Relaxed structures from a DFT study of these cases:
- C on O's site with added H near the interface of amorphous Al2O3 on amorphous InGaZnO4
- C on O's site near the interface of amorphous Al2O3 on amorphous InGaZnO4

They can include metastable forms and reference structures, such as a clean host or a free molecule. Learned potentials proposed many of the starting structures, and made any amorphous part.

A periodic cell (Al52CGa20HIn20O157Zn20, charge +5), relaxed in r2SCAN:
271
Lattice="11 0 0 0 11 0 0 0 25.6374" pbc="T T T"
O 0.237 9.852 0.239
Ga 8.261 3.697 0.267
O 7.512 9.42 0.262
In 2.556 3.881 0.439
Zn 6.889 0.203 0.663
Zn 3.506 0.471 0.664
O 5.625 7.152 0.695
In 10.876 6.073 1.023
In 9.366 9.033 1.026
O 8.94 5.247 1.122
Ga 5.643 5.26 1.06
In 3.521 7.452 1.15
O 5.776 3.205 1.15
O 1.334 7.63 1.213
O 3.779 5.304 1.429
O 9.054 2.61 1.58
Zn 10.943 2.816 1.571
O 0.391 0.906 1.727
O 3.038 2.117 1.717
O 3.267 9.823 1.717
Zn 1.398 9.591 1.819
O 0.96 4.391 2.064
O 5.751 0.233 2.4
Ga 5.61 2.072 2.507
O 9.645 7.448 2.52
O 8.73 10.549 2.451
O 6.378 5.57 2.868
Zn 8.379 5.852 2.901
Ga 10.3 0.275 3.039
O 4.213 7.686 3.196
Zn 8.72 2.891 3.415
Ga 2.759 1.981 3.505
O 0.31 9.649 3.463
In 4.195 9.886 3.574
O 7.017 2.143 3.749
Ga 1.65 4.84 3.66
O 4.503 2.715 3.881
Zn 4.999 4.689 3.923
O 1.042 6.534 4.043
Ga 10.712 7.857 3.952
In 7.331 10.901 4.069
In 5.973 7.356 4.345
O 10.027 1.493 4.396
O 9.361 4.454 4.38
O 2.812 0.409 4.467
O 1.586 3.104 4.503
Zn 2.873 7.126 4.491
O 3.236 5.164 4.645
O 5.933 9.437 4.616
O 7.91 6.947 4.947
Zn 1.375 9.967 5.038
O 2.945 8.883 5.271
Ga 5.848 2.449 5.37
Zn 10.736 3.366 5.37
O 6.171 4.282 5.545
O 8.729 10.068 5.474
O 10.714 8.129 5.757
O 6.802 0.984 5.914
In 8.168 5.095 5.96
O 5.022 6.853 6.227
In 2.753 3.828 6.322
In 9.76 0.615 6.372
O 4.272 2.209 6.428
Zn 2.901 0.706 6.538
In 8.684 8.284 6.557
O 0.832 4.644 6.722
O 0.792 10.805 6.687
Zn 0.356 6.542 6.778
O 9.868 2.646 7.001
In 3.886 8.344 7.07
O 9.385 6.387 7.319
Zn 5.631 5.355 7.412
O 4.254 10.459 7.522
In 6.466 10.806 7.528
O 1.738 7.786 7.707
O 2.172 2.179 7.826
O 6.995 8.798 7.831
O 7.429 4.504 7.865
Ga 0.841 9.424 7.92
O 4.018 4.298 7.952
O 8.494 0.479 8.117
Ga 4.293 2.398 8.348
In 8.156 2.609 8.452
In 0.42 3.365 8.509
O 6.089 1.796 8.601
O 10.121 9.223 8.621
Zn 8.694 5.58 8.963
O 4.066 8.348 9.218
O 5.425 6.022 9.356
O 1.939 10.02 9.357
Ga 3.913 10.231 9.442
O 9.604 3.975 9.553
Ga 3.721 5.157 9.641
In 6.228 7.959 9.623
Zn 1.685 0.969 9.727
O 10.888 1.583 9.698
O 1.879 4.47 9.719
Zn 2.142 7.831 9.714
O 3.774 1.137 9.752
In 9.517 0.081 9.931
O 8.29 7.128 10.124
Ga 9.888 8.109 10.105
O 5.739 10.138 10.246
Zn 6.317 1.025 10.416
O 4.541 3.551 10.411
O 0.401 7.16 10.391
O 8.125 1.638 10.526
H 5.451 3.807 10.627
O 3.073 6.399 10.982
O 9.719 9.525 11.32
In 1.017 5.436 11.35
Ga 3.711 2.141 11.473
In 9.412 2.954 11.498
O 2.025 1.574 11.603
Zn 7.868 6.413 11.94
Ga 4.163 7.565 11.931
O 3.496 9.366 11.86
O 6 7.701 12.009
O 5.254 1.263 12.145
O 8.099 4.574 12.247
O 10.948 3.998 12.296
Zn 5.207 10.264 12.272
O 10.102 1.285 12.795
O 3.731 3.647 12.88
Ga 0.946 1.312 13.045
Ga 9.884 9.051 13.124
O 8.427 7.824 13.186
C 4.967 3.822 13.275
Ga 2.319 9.202 13.341
O 5.36 4.992 13.449
O 0.62 8.274 13.358
O 1.183 5.613 13.639
O 3.365 7.369 13.556
Ga 5.934 2.144 13.683
Zn 3.175 5.44 13.688
Ga 6.745 8.3 13.781
O 7.699 2.458 13.912
O 6.276 10.099 13.907
O 1.554 10.808 13.896
Al 8.103 4.213 13.964
Al 0.28 4.101 14.103
O 1.219 2.637 14.236
O 9.563 9.992 14.634
Al 0.73 7.039 14.659
In 9.281 1.111 14.787
O 9.636 3.999 14.767
O 7.512 5.616 14.894
O 3.174 9.298 15.053
O 5.742 7.588 15.2
O 5.266 1.423 15.255
O 4.05 5.787 15.514
O 10.224 7.239 15.513
Al 3.672 7.607 15.476
Al 6.157 10.891 15.552
Al 5.824 5.716 15.677
Al 2.015 10.488 15.681
O 1.979 6.886 15.832
O 3.103 3.491 15.866
O 0.74 4.346 16.039
Al 8.666 6.504 16.007
O 7.767 0.348 16.12
Al 1.456 2.573 16.054
Al 9.874 8.993 16.139
O 2.314 1.068 16.28
O 10.577 1.953 16.287
Al 2.46 5.121 16.261
O 8.19 8.246 16.285
O 0.552 9.656 16.327
Al 4.589 2.735 16.383
O 5.846 4.036 16.436
Al 9.852 3.604 16.651
O 5.54 9.736 16.71
Al 6.53 8.203 16.918
O 8.933 5.145 17.114
O 8.109 2.806 17.165
O 6.647 6.344 17.27
O 3.971 7.727 17.351
Al 7.276 4.328 17.509
O 2.77 10.2 17.637
Al 7.877 1.151 17.72
O 4.338 1.973 17.915
Al 4.248 9.374 17.88
O 1.53 2.608 18.044
O 2.524 5.257 17.986
Al 2.653 1.096 18.145
Al 1.022 9.598 18.053
Al 2.749 6.938 18.424
O 10.148 9.094 18.392
O 10.311 3.506 18.466
O 6.483 0.513 18.61
O 1.367 7.983 18.596
O 9.338 0.794 18.655
Al 10.893 1.798 18.69
Al 1.141 4.319 18.709
O 6.715 8.477 18.677
O 0.89 0.213 18.8
O 0.082 5.75 18.842
Al 7.174 6.751 19.118
O 7.43 4.74 19.237
Al 9.422 5.05 19.189
Al 10.674 7.437 19.246
O 8.915 6.841 19.273
Al 5.145 1.518 19.465
Al 9.469 10.281 19.583
O 4.559 9.361 19.65
Al 6.385 9.953 19.797
O 3.366 0.906 19.859
O 3.445 6.765 20.021
O 5.937 6.38 20.342
O 0.435 1.895 20.443
O 5.996 2.806 20.445
O 1.839 4.242 20.389
O 8.003 10.16 20.48
Al 0.969 0.171 20.705
Al 6.135 4.617 20.782
Al 4.842 7.757 20.798
O 2.089 9.762 20.841
O 5.591 0.357 20.872
O 9.734 4.715 20.906
Al 3.767 10.499 20.942
O 0.095 7.469 20.974
O 10.45 10.31 21.014
Al 2.928 5.47 21.104
Al 1.266 2.974 21.497
O 6.204 8.78 21.459
O 4.362 4.559 21.644
Al 6.595 1.662 21.811
Al 0.021 5.781 21.797
Al 1.664 8.159 21.763
O 3.596 8.229 22.057
Al 7.598 9.615 22.122
O 8.26 2.321 22.242
O 1.783 6.265 22.185
O 7.174 4.831 22.291
Al 8.872 4.17 22.374
O 0.965 0.447 22.519
O 2.653 2.437 22.519
O 0.336 3.925 22.612
O 3.867 10.938 22.748
Al 10.592 10.199 22.83
Al 4.121 3.338 22.902
O 7 0.091 23.027
O 9.054 9.052 22.973
O 5.59 2.369 23.127
O 9.746 5.911 23.075
Al 2.442 0.814 23.298
O 0.763 8.838 23.268
Al 6.561 5.729 23.699
O 5.007 6.425 23.653
Al 9.236 7.433 23.736
Al 4.101 7.884 23.684
Al 5.341 10.806 23.739
Al 8.654 1.651 23.854
O 9.976 0.485 24.183
O 9.285 3.495 24.227
O 7.553 7.134 24.22
Al 0.069 3.865 24.307
O 5.317 9.108 24.276
O 4.039 3.448 24.678
O 2.797 8.018 24.847
O 2.122 0.458 24.959
Al 5.689 2.612 25.002
Al 1.017 8.36 24.997
O 6.667 4.582 25.101
O 7.465 1.914 25.184
O 0.979 5.098 25.154
O 10.241 7.621 25.208
Al 6.495 8.17 25.211
O 5.164 0.777 25.25
O 0.602 2.524 25.329
Al 0.411 0.682 25.465

A periodic cell (Al52CGa20HIn20O157Zn20, charge +5), relaxed in r2SCAN:
271
Lattice="11 0 0 0 11 0 0 0 25.6374" pbc="T T T"
O 7.54 9.475 0.246
Ga 8.296 3.752 0.28
O 0.258 9.913 0.263
In 2.599 3.918 0.517
O 5.653 7.179 0.642
Zn 6.958 0.263 0.715
Zn 3.558 0.463 0.671
In 9.386 9.08 1.017
Ga 5.692 5.298 1.063
O 8.986 5.293 1.138
In 3.559 7.491 1.127
O 5.838 3.247 1.158
In 10.947 6.127 1.16
O 1.38 7.703 1.183
O 3.839 5.353 1.418
O 9.1 2.635 1.559
Zn 10.983 2.91 1.632
O 3.185 2.131 1.729
O 3.277 9.835 1.719
O 0.451 0.987 1.768
Zn 1.407 9.622 1.855
O 0.956 4.45 2.236
O 5.731 0.266 2.396
O 8.713 10.644 2.403
Ga 5.516 2.111 2.496
O 9.611 7.544 2.53
O 6.388 5.613 2.868
Zn 8.384 5.904 2.904
Ga 10.285 0.358 3.011
O 4.286 7.733 3.16
Zn 8.63 2.956 3.353
Ga 2.764 2.007 3.501
O 0.286 9.749 3.476
In 4.231 9.915 3.567
O 6.968 2.17 3.716
O 1.004 6.718 3.827
O 4.487 2.771 3.922
Zn 4.926 4.765 3.89
Ga 1.383 4.892 3.99
Ga 10.66 7.985 3.977
In 7.332 10.976 4.06
O 9.324 4.468 4.333
Zn 2.838 7.156 4.313
O 9.944 1.522 4.398
In 6.007 7.403 4.351
O 2.888 0.426 4.469
O 1.584 2.985 4.505
O 3.176 5.218 4.626
O 5.955 9.497 4.647
O 7.945 6.983 4.941
Zn 1.44 10.076 4.999
O 2.918 8.866 5.206
Zn 10.677 3.259 5.312
Ga 5.839 2.515 5.372
O 6.159 4.349 5.503
O 8.697 10.075 5.456
O 10.678 8.189 5.793
O 6.862 1.085 5.924
In 8.164 5.112 5.929
O 0.822 4.832 6.025
O 5.112 6.907 6.23
In 2.736 3.845 6.291
In 9.753 0.599 6.357
O 4.319 2.248 6.509
Zn 2.946 0.77 6.55
In 8.661 8.298 6.579
Zn 0.307 6.547 6.701
O 0.77 10.799 6.676
O 9.928 2.636 7.037
In 3.814 8.281 7.001
O 9.377 6.367 7.327
Zn 5.632 5.372 7.381
O 4.232 10.396 7.443
In 6.417 10.809 7.434
O 2.097 2.285 7.674
O 1.7 7.713 7.65
O 7.423 4.465 7.817
Ga 0.779 9.346 7.817
O 3.968 4.439 7.874
O 7.017 8.841 7.854
O 8.478 0.479 8.081
Ga 4.288 2.495 8.442
In 8.083 2.574 8.431
O 6.057 1.72 8.602
In 0.391 3.163 8.591
O 10.071 9.169 8.58
Zn 8.668 5.517 8.945
O 4.035 8.287 9.17
O 1.881 9.867 9.301
Ga 3.89 10.167 9.342
O 5.486 6.003 9.366
O 9.546 3.881 9.557
O 1.729 4.508 9.56
Zn 2.107 7.758 9.649
In 6.208 7.941 9.581
O 3.627 1.006 9.659
Ga 3.804 5.092 9.651
O 10.888 1.455 9.799
In 9.43 0.007 9.878
Zn 1.605 0.678 9.931
O 8.281 7.07 10.121
Ga 9.869 8.056 10.069
O 4.356 3.39 10.196
O 5.691 10.089 10.238
Zn 6.268 0.997 10.396
O 0.386 7.149 10.421
O 8.094 1.552 10.56
O 3.057 6.305 10.961
Ga 3.646 2.144 11.318
In 0.974 5.366 11.268
O 9.697 9.484 11.284
In 9.385 2.896 11.489
O 2.037 1.448 11.681
Zn 7.86 6.349 11.916
Ga 4.1 7.527 11.891
O 3.421 9.32 11.859
O 5.938 7.685 12.011
O 5.154 1.21 12.105
Zn 5.146 10.21 12.202
O 10.977 3.902 12.264
O 8.133 4.523 12.292
O 3.722 3.726 12.79
O 10.074 1.29 12.861
Ga 0.919 1.275 13.091
Ga 9.84 9.023 13.075
C 4.934 3.826 13.241
O 8.382 7.802 13.162
Ga 2.28 9.179 13.349
O 0.581 8.261 13.362
Ga 5.871 2.132 13.537
O 5.389 4.95 13.536
O 1.137 5.572 13.623
O 3.346 7.346 13.555
Zn 3.133 5.436 13.662
Ga 6.687 8.272 13.721
O 6.22 10.087 13.888
O 7.569 2.423 14.014
Al 8.083 4.164 13.999
O 1.5 10.766 13.955
Al 0.268 4.044 14.067
O 1.252 2.614 14.255
Al 0.695 6.996 14.622
O 9.529 9.992 14.583
In 9.271 1.127 14.818
O 9.631 3.859 14.757
O 7.539 5.593 14.909
O 3.157 9.28 15.065
H 4.1 1.084 15.239
O 5.067 1.353 15.249
O 5.752 7.577 15.199
O 4.041 5.777 15.527
O 10.193 7.218 15.479
Al 3.653 7.585 15.473
Al 6.177 10.807 15.537
Al 5.833 5.714 15.631
Al 1.981 10.44 15.727
O 1.946 6.874 15.805
O 3.102 3.504 15.877
O 0.723 4.316 16.043
Al 9.868 8.973 16.024
O 7.717 0.388 16.114
Al 1.479 2.542 16.065
Al 8.638 6.508 16.05
O 2.453 1.052 16.208
O 10.624 1.906 16.328
Al 2.419 5.136 16.253
O 8.207 8.275 16.314
O 0.495 9.659 16.382
Al 4.569 2.904 16.544
O 5.883 4.055 16.469
Al 9.908 3.592 16.657
O 5.529 9.718 16.72
Al 6.54 8.191 16.935
O 8.985 5.128 17.103
O 8.14 2.793 17.176
O 6.72 6.341 17.248
O 3.97 7.706 17.351
Al 7.343 4.336 17.518
O 2.751 10.184 17.631
Al 7.878 1.146 17.75
Al 4.232 9.351 17.897
O 4.356 1.994 17.968
O 1.57 2.578 18.024
O 2.537 5.238 17.98
Al 0.986 9.574 18.119
Al 2.67 1.065 18.186
O 10.353 3.495 18.479
Al 2.777 6.91 18.455
O 6.483 0.497 18.621
O 1.401 7.955 18.608
O 10.208 9.086 18.562
O 9.349 0.781 18.669
Al 10.908 1.784 18.696
Al 1.17 4.3 18.741
O 6.733 8.46 18.688
O 0.918 0.224 18.813
O 0.119 5.735 18.89
Al 7.214 6.744 19.139
O 7.48 4.727 19.244
Al 9.463 5.033 19.238
O 8.95 6.818 19.293
Al 10.703 7.426 19.3
Al 5.166 1.49 19.52
O 4.57 9.339 19.654
Al 9.483 10.294 19.652
Al 6.395 9.931 19.826
O 3.395 0.859 19.873
O 3.489 6.74 20.041
O 5.967 6.356 20.336
O 0.475 1.923 20.447
O 1.886 4.235 20.407
O 6.037 2.787 20.465
O 8.007 10.167 20.509
Al 0.985 0.198 20.742
Al 6.159 4.6 20.808
Al 4.881 7.732 20.82
O 2.066 9.763 20.841
O 5.609 0.334 20.899
O 9.784 4.696 20.952
O 0.115 7.465 21.023
Al 3.771 10.438 20.991
Al 2.966 5.462 21.137
O 10.449 10.388 21.08
Al 1.298 2.983 21.535
O 6.244 8.757 21.456
O 4.4 4.543 21.653
Al 6.634 1.648 21.848
Al 1.67 8.181 21.796
Al 0.069 5.781 21.851
O 3.628 8.313 22.033
O 1.839 6.295 22.207
Al 7.618 9.615 22.154
O 8.292 2.339 22.273
O 7.203 4.85 22.301
Al 8.889 4.191 22.413
O 1.006 0.489 22.542
O 2.699 2.449 22.53
O 0.437 3.982 22.667
O 3.886 10.95 22.776
Al 4.155 3.349 22.937
Al 10.616 10.248 22.884
O 7.016 0.099 23.03
O 9.085 9.079 23.006
O 5.619 2.375 23.146
O 9.779 5.928 23.106
Al 2.48 0.845 23.33
O 0.787 8.877 23.293
O 5.034 6.469 23.541
Al 6.583 5.773 23.695
Al 4.136 7.93 23.665
Al 9.278 7.457 23.771
Al 5.37 10.844 23.763
Al 8.715 1.71 23.892
O 10.022 0.536 24.213
O 9.337 3.533 24.236
O 7.579 7.175 24.21
O 5.353 9.139 24.265
Al 0.12 3.932 24.363
O 4.069 3.476 24.705
O 2.832 8.05 24.82
O 2.154 0.503 24.988
Al 5.724 2.64 25.024
Al 1.046 8.394 25.026
O 6.705 4.629 25.094
O 7.502 1.956 25.19
O 10.278 7.65 25.238
Al 6.537 8.222 25.207
O 5.208 0.807 25.27
O 1.018 5.14 25.257
O 0.647 2.581 25.375
Al 0.454 0.743 25.514

A periodic cell (Al52CGa20HIn20O157Zn20, charge +5), relaxed in r2SCAN:
271
Lattice="11 0 0 0 11 0 0 0 25.6374" pbc="T T T"
O 7.537 9.477 0.246
Ga 8.293 3.751 0.284
O 0.254 9.911 0.255
In 2.594 3.92 0.528
Zn 6.953 0.263 0.711
Zn 3.555 0.474 0.683
O 5.655 7.184 0.666
In 9.383 9.08 1.021
Ga 5.687 5.3 1.073
O 8.982 5.29 1.147
In 3.555 7.493 1.134
O 5.83 3.243 1.163
In 10.943 6.126 1.172
O 1.374 7.704 1.188
O 3.834 5.356 1.421
O 9.096 2.633 1.56
Zn 10.983 2.904 1.635
O 3.166 2.135 1.738
O 3.28 9.838 1.724
O 0.444 0.979 1.765
Zn 1.407 9.631 1.847
O 0.953 4.444 2.246
O 5.74 0.269 2.398
O 8.719 10.637 2.409
Ga 5.541 2.112 2.51
O 9.616 7.543 2.536
O 6.387 5.606 2.878
Zn 8.383 5.906 2.913
Ga 10.289 0.352 3.02
O 4.281 7.73 3.169
Zn 8.645 2.955 3.359
Ga 2.775 2.005 3.514
O 0.299 9.747 3.479
In 4.235 9.911 3.572
O 6.984 2.169 3.732
O 1.014 6.711 3.836
O 4.5 2.764 3.93
Zn 4.934 4.758 3.906
Ga 1.396 4.887 3.996
Ga 10.673 7.984 3.976
In 7.338 10.969 4.067
O 9.333 4.468 4.343
Zn 2.844 7.156 4.335
O 9.958 1.524 4.402
In 6.002 7.398 4.361
O 2.899 0.423 4.479
O 1.597 2.984 4.521
O 3.186 5.215 4.638
O 5.962 9.489 4.641
O 7.944 6.979 4.943
Zn 1.45 10.071 5.005
O 2.929 8.865 5.226
Zn 10.687 3.263 5.32
Ga 5.845 2.507 5.388
O 8.722 10.076 5.444
O 6.165 4.343 5.52
O 10.69 8.188 5.791
O 6.853 1.065 5.931
In 8.17 5.112 5.936
O 0.834 4.829 6.045
O 5.114 6.906 6.249
In 2.749 3.844 6.307
In 9.763 0.6 6.36
O 4.325 2.243 6.524
Zn 2.958 0.762 6.567
In 8.669 8.303 6.57
Zn 0.317 6.55 6.704
O 0.786 10.806 6.68
O 9.94 2.636 7.045
In 3.822 8.283 7.028
O 9.386 6.373 7.327
Zn 5.642 5.368 7.397
O 4.233 10.386 7.479
In 6.415 10.821 7.47
O 2.12 2.282 7.705
O 1.71 7.72 7.662
O 7.439 4.465 7.829
O 7.021 8.845 7.838
Ga 0.796 9.36 7.829
O 3.979 4.436 7.893
O 8.487 0.482 8.084
In 8.101 2.578 8.446
Ga 4.287 2.497 8.466
O 6.066 1.735 8.617
In 0.405 3.167 8.595
O 10.082 9.176 8.573
Zn 8.69 5.516 8.947
O 4.032 8.28 9.225
O 1.882 9.87 9.322
O 5.492 6.012 9.375
Ga 3.899 10.164 9.39
O 9.576 3.893 9.572
O 1.734 4.532 9.556
In 6.229 7.952 9.57
O 3.649 1.005 9.69
Ga 3.813 5.097 9.67
Zn 2.094 7.752 9.659
O 10.908 1.456 9.797
In 9.45 0.012 9.878
Zn 1.63 0.697 9.943
O 8.278 7.08 10.096
Ga 9.866 8.056 10.051
O 4.352 3.397 10.224
O 5.722 10.097 10.235
Zn 6.287 1.019 10.416
O 0.378 7.143 10.422
O 8.12 1.563 10.553
O 3.071 6.294 11.006
In 0.946 5.35 11.263
O 9.68 9.473 11.273
Ga 3.687 2.133 11.359
In 9.39 2.903 11.508
O 2.056 1.467 11.695
Ga 4.124 7.591 11.836
O 3.454 9.385 11.842
Zn 7.797 6.373 11.883
O 5.964 7.696 11.999
O 5.215 1.237 12.123
Zn 5.195 10.248 12.229
O 0 3.877 12.3
O 8.183 4.573 12.268
O 10.107 1.284 12.853
O 3.722 3.65 12.87
Ga 0.941 1.286 13.099
Ga 9.849 8.981 13.05
C 4.984 3.838 13.192
O 8.389 7.766 13.174
O 5.389 5.004 13.308
O 0.613 8.274 13.327
Ga 2.314 9.219 13.343
Zn 3.193 5.507 13.479
O 3.382 7.414 13.522
Ga 5.924 2.144 13.609
O 1.186 5.581 13.599
Ga 6.697 8.263 13.735
O 7.686 2.455 13.922
O 6.261 10.071 13.893
Al 8.119 4.206 13.967
O 1.503 10.779 13.966
Al 0.298 4.073 14.1
O 1.288 2.617 14.294
Al 0.738 7.015 14.582
O 9.529 9.946 14.555
In 9.214 1.052 14.751
O 9.652 4.015 14.796
H 2.948 3.073 14.865
O 7.48 5.574 14.916
O 3.16 9.296 15.071
O 5.299 1.413 15.231
O 5.743 7.572 15.213
O 4.034 5.748 15.434
O 10.223 7.196 15.433
Al 3.675 7.599 15.439
Al 6.158 10.854 15.531
O 3.216 3.403 15.749
Al 5.807 5.721 15.708
Al 1.982 10.449 15.738
O 1.97 6.892 15.781
O 0.831 4.309 16.007
Al 8.68 6.465 15.973
Al 9.87 8.945 16.004
O 7.763 0.317 16.135
Al 1.248 2.483 16.15
Al 2.448 5.157 16.19
O 2.242 1.061 16.313
O 10.482 1.945 16.26
O 8.224 8.203 16.309
Al 4.718 2.66 16.419
O 0.481 9.646 16.381
O 5.82 4.048 16.496
Al 9.714 3.55 16.687
O 5.542 9.72 16.713
Al 6.55 8.193 16.935
O 8.911 5.136 17.119
O 8.04 2.797 17.191
O 6.627 6.33 17.304
O 3.97 7.702 17.325
Al 7.253 4.363 17.559
O 2.74 10.178 17.636
Al 7.869 1.124 17.746
O 4.309 1.963 17.931
O 2.558 5.222 17.922
Al 4.231 9.353 17.871
O 1.495 2.61 18.053
Al 0.974 9.579 18.122
Al 2.62 1.067 18.18
Al 2.771 6.908 18.418
O 10.271 3.486 18.471
O 6.463 0.508 18.613
O 1.387 7.946 18.584
O 10.2 9.089 18.581
O 9.332 0.797 18.696
Al 1.168 4.329 18.712
O 6.747 8.478 18.688
O 0.894 0.237 18.838
Al 10.866 1.808 18.803
O 0.094 5.731 18.849
Al 9.437 5.035 19.247
Al 7.198 6.762 19.156
O 7.456 4.732 19.28
O 8.937 6.817 19.317
Al 10.693 7.425 19.293
Al 5.132 1.503 19.5
O 4.559 9.346 19.638
Al 9.474 10.295 19.665
Al 6.382 9.945 19.819
O 3.356 0.885 19.876
O 3.47 6.744 20.011
O 5.949 6.373 20.35
O 1.874 4.254 20.386
O 0.455 1.928 20.505
O 6.002 2.796 20.457
O 7.992 10.187 20.513
Al 0.985 0.191 20.764
Al 6.14 4.611 20.812
Al 4.859 7.75 20.801
O 2.069 9.758 20.841
O 5.58 0.345 20.883
O 9.788 4.689 20.954
O 0.12 7.453 21.011
Al 3.767 10.463 20.976
Al 2.957 5.479 21.126
O 10.441 10.389 21.092
O 6.224 8.772 21.448
Al 1.309 3.012 21.54
O 4.382 4.557 21.656
Al 6.609 1.656 21.841
Al 1.668 8.175 21.797
Al 0.065 5.783 21.86
O 3.619 8.283 22.036
O 1.835 6.295 22.211
Al 7.601 9.62 22.153
O 8.272 2.344 22.267
O 7.189 4.856 22.304
Al 8.873 4.197 22.412
O 2.695 2.451 22.531
O 1.01 0.462 22.561
O 0.452 4.004 22.676
O 3.88 10.946 22.773
Al 4.145 3.364 22.945
Al 10.605 10.24 22.894
O 6.993 0.103 23.022
O 9.067 9.079 23.006
O 5.609 2.391 23.145
O 9.765 5.934 23.102
Al 2.48 0.846 23.338
O 0.77 8.858 23.292
O 5.02 6.45 23.587
Al 6.576 5.77 23.707
Al 4.128 7.915 23.67
Al 9.267 7.459 23.776
Al 5.357 10.833 23.767
Al 8.705 1.714 23.885
O 10.009 0.537 24.21
O 9.331 3.536 24.228
O 7.57 7.173 24.217
O 5.345 9.129 24.266
Al 0.115 3.935 24.367
O 4.058 3.475 24.714
O 2.824 8.051 24.826
O 2.155 0.51 24.997
Al 5.716 2.639 25.026
Al 1.038 8.386 25.028
O 6.704 4.627 25.105
O 7.496 1.957 25.188
O 10.267 7.647 25.244
Al 6.53 8.22 25.216
O 5.2 0.806 25.267
O 1.01 5.14 25.268
O 0.634 2.579 25.374
Al 0.448 0.743 25.511
